First-principles data

[revPBE] CsCl-type AuMg: computed band gap = 0.00 eV
[r2SCAN] Ag6ZnSi (silver zinc silicide) (Pmm2, no. 25), (001) plane strained biaxially by +2.25%, remaining dimensions unchanged: computed band gap = 0.00 eV